* Au$_2$Cu$_2$Sn (P4/mbm), Al-on-Sn substitution, substituted fraction x = 1/6: DFT (PBEsol) substitution energy -0.28 eV
* Ga$_7$P$_6$As (Cm), Te-on-P substitution (site 4 of 6), substituted fraction x = 1/12: OFR2 (remark: doubtful: it includes the strain energy of another functional's geometry) substitution energy 1.54 eV
* orthorhombic calcium zirconate (Pnma), Ru-on-Zr substitution, substituted fraction x = 1/8: r2SCAN+D3(BJ)-ATM (remark: doubtful: it includes the strain energy of another functional's geometry) substitution energy 7.95 eV
* HgZn$_2$O$_3$ (Fdd2), Ga-on-Zn substitution (site 1 of 3), substituted fraction x = 1/8: optPBE-vdW (remark: doubtful: it includes the strain energy of another functional's geometry) substitution energy -1.11 eV
* Sc$_5$As$_4$Se (C2/m), Sb-on-As substitution (site 2 of 2), substituted fraction x = 1/12: HSE06 hybrid DFT substitution energy 1.30 eV
* Pt$_2$Te$_3$ (C2/m), Al-on-Pt substitution (next to 3 Pt and 3 Te), substituted fraction x = 1/12: HSE06 hybrid DFT substitution energy 0.55 eV
* Sc$_3$CoPd$_2$ (P4/mmm), Fe-on-Co substitution, substituted fraction x = 1/4: DFT (PBEsol) substitution energy 0.34 eV
* CsCuZrSe3 (Cmcm), Sb substituting for Se (6-fold site), 1 in 18: PET-OMat-S (machine-learned potential) substitution energy 2.36 eV
* Mn$_3$CoAl$_4$ (P4/mmm), Cd-on-Al substitution (12-fold site), substituted fraction x = 1/16: DFT-LDA (remark: doubtful: it includes the strain energy of another functional's geometry) substitution energy 1.75 eV
* BaNb$_2$O$_6$ (barium metaniobate) (Pbam), Re-on-Nb substitution, substituted fraction x = 1/8: HSE06 hybrid DFT substitution energy 5.19 eV
* orthorhombic magnesium silicon nitride, F-on-N substitution (site 2 of 2), substituted fraction x = 1/16: SevenNet-l3i5 (machine-learned potential) substitution energy 1.94 eV
* Zr$_5$BN$_4$ (I4/m), Ta-on-Zr substitution (next to 1 B and 5 N), substituted fraction x = 1/15: DFT (PBEsol) substitution energy 1.35 eV
* Cu3SbSe4 (I-42m), Zr substituting for Sb, 1 in 4: PET-MAD-S 1.6 (machine-learned potential) substitution energy -3.26 eV
* Fe$_2$AgS$_3$ (Cmce), Zn-on-Ag substitution, substituted fraction x = 1/4: r2SCAN+rVV10 substitution energy -0.75 eV
* MgCdSTe (I2$_1$2$_1$2$_1$), P-on-S substitution, substituted fraction x = 1/8: mBEEF (remark: doubtful: it includes the strain energy of another functional's geometry) substitution energy 2.84 eV
* Pb$_2$O$_3$ (lead sesquioxide) (R-3), Ge-on-Pb substitution (6-fold site), substituted fraction x = 1/16: PET-OMat-S (machine-learned potential) substitution energy -2.08 eV
* α-cadmium diphosphide, Ti-on-Cd substitution, substituted fraction x = 1/8: MACE-MPA-0 (machine-learned potential) substitution energy 0.10 eV
* delta-Al3Ni2 (P-3m1), Pd substituting for Al (6-fold site), 1 in 18: optB88-vdW (remark: doubtful: it includes the strain energy of another functional's geometry) substitution energy 1.41 eV
* InGa$_2$PAs$_2$ (P3m1), Si-on-P substitution (site 2 of 2), substituted fraction x = 1/8: HSE06 hybrid DFT (remark: doubtful: it includes the strain energy of another functional's geometry) substitution energy 1.77 eV
* SrNi$_2$Si$_2$N (I4/mmm), Ba-on-Sr substitution, substituted fraction x = 1/5: PET-OMAD-S (machine-learned potential) substitution energy 0.48 eV
* MoRh2 (Pnma), Fe substituting for Rh (site 1 of 2), 1 in 16: HSE06 hybrid DFT (remark: doubtful: it includes the strain energy of another functional's geometry) substitution energy 2.21 eV
* Hg4S2SeTe (Pmm2), Cl substituting for Se, 1 in 4: N12 (remark: doubtful: it includes the strain energy of another functional's geometry) substitution energy -0.28 eV
* KInCl3 (R3), Ga substituting for In (site 1 of 2), 1 in 8: SCAN+rVV10 (remark: doubtful: it includes the strain energy of another functional's geometry) substitution energy 0.39 eV
* MgCd$_2$S$_2$Te (P3m1), I-on-S substitution (next to 1 Cd and 3 Mg), substituted fraction x = 1/18: HSE06 hybrid DFT (remark: doubtful: it includes the strain energy of another functional's geometry) substitution energy 1.59 eV